## AgScS2 (silver scandium sulfide) [C2, #5], (10-1) slab
r2SCAN results
surface formation energy: 0.42 J m-2

## Sr4TiV3O12 (strontium titanium vanadium oxide) [Im-3m, #229]
r2SCAN results
heat of formation: -3.14 eV/atom

## GePdS6Sb2 [P-1, #2]
r²SCAN+rVV10 results
net spin moment: 0.00 Bohr magnetons per atom

## KNa2Sc2Se6Ti [P-1, #2]
r2SCAN results
modulus of elasticity in shear: 31 GPa
Young's modulus of elasticity: 75 GPa

## Sc5Co2Pd4Sn2Sb3 [I-4m2], double counting: fixed, bands: pbesol, kelvin: 600
PBEsol+DMFT at 600 K with a fixed double counting results
relative DMFT spectral weight of the magnetic ions at the poorer gap edge (taken as 0 for no gap or a gap set by a wide band): 0.00 %

## FMoO5V [P1, #1]
r²SCAN+rVV10 results
bulk elastic modulus: 60 GPa

## Y2Fe2C (yttrium iron carbide) [R-3m, #166]
r2SCAN results
bulk elastic modulus: 95 GPa

## Al2SnAs2 [R-3m]
r²SCAN+rVV10 results
heat of formation: -0.14 eV/atom